1. gallium nitride, In_Ga-Mn_Ga pair, charge -1, spin 5/2, about Cs symmetry, nucleus: Ga with 4 N at 1.90 to 1.96 Å, 3.18 Å from the atom with the most spin, mean of 2 alike: r2SCAN on HSE06 geometries quadrupole coupling eQVzz/h of ⁶⁹Ga -12.6 MHz, net spin on the atom (in its Voronoi cell) 0.011 electrons
2. beta-gallium oxide in C2/m, No. 12, Fe_Ga-N_O pair, charge +1, spin 5/2, on the Ga site with 6 O at a mean 2.00 Å and the O site with 3 Ga at a mean 1.87 Å, about Cs symmetry, nucleus: Ga with 3 O at 1.83 to 1.86 Å and 1 N at 1.96 Å, 3.39 Å from the atom with the most spin, mean of 2 alike: PBEsol on HSE06 geometries quadrupole coupling eQVzz/h of ⁶⁹Ga -20.2 MHz, net spin on the atom (in its Voronoi cell) 0.008 electrons